formula	symmetry	case	method	result
ZrPbO4	I41/a	(110) surface, 5.5 Å film	HSE06	electron affinity (EA) 4.76 eV
Pt9Ag5Au	Cm, monoclinic	-	r2SCAN	DOS within ~0.4 eV of EF 0.776 states/eV per atom
CaNbIr2Al	I-4m2, tetragonal	-	OFR2	DOS within ~0.2 eV of EF 0.815 states/eV per atom
AgAlO2	P63/mmc	B substituting for Al, 1 in 8	PBEsol	substitutional energy 4.05 eV